{"formula": "chalcopyrite MgSnP₂", "xc": "HSEsol, of the electrons alone, at long wavelengths", "Δn": 0.088, "index of refraction (n)": 2.803}